{"compound": "short-circuited HfN(110)/wurtzite AlN(0001)/HfN(110) capacitor", "system": "8-cation-layer film, NaCl-type HfN coherently strained to it, single domain, atomically abrupt interfaces, polarization pointing from layer 1 to the last layer", "method": "r²SCAN+rVV10", "remark": "not checked against measurements", "mean QTAIM charge of the cations in cation plane 7 [e]": 2.39, "mean QTAIM charge of the cations in cation plane 8 [e]": 2.00}
{"compound": "tetragonal PbZr0.5Ti0.5O3(001) thin film (space group P4mm) with copper (001) top and bottom electrodes shorted together", "system": "16 cation planes thick, ending in (Zr,Ti)O2 below and PbO above, ordered alloy, fcc Cu strained to fit the film, single domain, polarized toward the top interface, planes counted from the interface that the polarization points away from", "method": "r²SCAN+rVV10", "remark": "not checked against measurements", "mean QTAIM charge of the cations in cation plane 7 [e]": 2.46, "mean QTAIM charge of the cations in cation plane 8 [e]": 1.40, "mean QTAIM charge of the cations in cation plane 9 [e]": 2.46, "mean QTAIM charge of the cations in cation plane 10 [e]": 1.40, "mean QTAIM charge of the cations in cation plane 11 [e]": 2.46, "mean QTAIM charge of the cations in cation plane 12 [e]": 1.40}
{"compound": "short-circuited Mo(110)/wurtzite Al0.67Sc0.33N(0001)/Mo(110) capacitor", "system": "8 cation planes thick, ordered alloy with zigzag chains of the rarer cation, bcc Mo strained to fit the film, abrupt single-domain model, polarized from bottom to top, with one N vacancy in the layer of cation plane 2 from the bottom, one per 83 Å², neutral cell, planes counted from the interface that the polarization points away from", "method": "r²SCAN+rVV10", "remark": "not checked against measurements", "mean QTAIM charge of the cations in cation plane 7 [e]": 2.22, "mean QTAIM charge of the cations in cation plane 8 [e]": 2.03}
{"compound": "tetragonal PbZr0.5Ti0.5O3(001) thin film (space group P4mm) with palladium (001) top and bottom electrodes shorted together", "system": "17 cation planes thick, ending in (Zr,Ti)O2, ordered alloy, fcc Pd strained to fit the film, abrupt single-domain model, planes counted from the interface that the polarization points away from", "method": "r²SCAN+rVV10", "remark": "not checked against measurements", "mean QTAIM charge of the cations in cation plane 7 [e]": 2.46, "mean QTAIM charge of the cations in cation plane 8 [e]": 1.40, "mean QTAIM charge of the cations in cation plane 9 [e]": 2.46, "mean QTAIM charge of the cations in cation plane 10 [e]": 1.40, "mean QTAIM charge of the cations in cation plane 11 [e]": 2.46, "mean QTAIM charge of the cations in cation plane 12 [e]": 1.40}
{"compound": "short-circuited Pt(111)/wurtzite Al0.67Sc0.33N(0001)/Pt(111) capacitor", "system": "8 cation planes thick, ordered alloy with zigzag chains of the rarer cation, fcc Pt strained to fit the film, abrupt single-domain model, polarized from bottom to top, with one N moved from the film's outermost layer into the electrode at the top interface, one per 55 Å², neutral cell, planes counted from the interface that the polarization points away from", "method": "r²SCAN+rVV10", "remark": "not checked against measurements", "mean QTAIM charge of the cations in cation plane 7 [e]": 2.22, "mean QTAIM charge of the cations in cation plane 8 [e]": 2.13}